First-principles data

hexagonal CeNi5 intermetallic (P6/mmm) by r2SCAN meta-GGA -> B_0 162 GPa
monoclinic Sc5S7 (scandium sulfide) (C2/m) by r2SCAN meta-GGA -> B_0 90 GPa